Simulation summary

trigonal ordered Mg0.5Cd0.5Se0.5S0.5 in P3m1 was studied in hybrid DFT (HSE06), where its enthalpy of formation equals -1.13 eV atom⁻¹.

Within DFT (r2SCAN), WC-type HfS is found to have a particle elongation (Gibbs–Wulff construction) of 1, a flatness of the crystal's equilibrium form of 1.068, a Wulff area fraction of the main facet family of 34 %, a Wulff-averaged surface energy of 1.76 J/m², a formation energy at a particle size of 5 nm of -1.453 eV atom⁻¹ and a Wulff crystal sphericity of 0.96.

Within r²SCAN+U, rhombohedral Bi2 Fe1 Ga1 O6 in R3 is found to have a compression modulus of 112 GPa.

Within DFT (r2SCAN), Na4AlSnSi2O8(PO4) in Cc (no spin) is found to have a mean atomic volume of 11.7 Å³ per atom.